Q: What does MS-PBEl give for AsGeLa4Se2 in Imma (Imma-ordered, unlike-pair fraction 62%) (remark: doubtful: it includes the strain energy of another functional's geometry)?
A: The ΔE relative to the P2/m configuration is 4.770 meV per atom.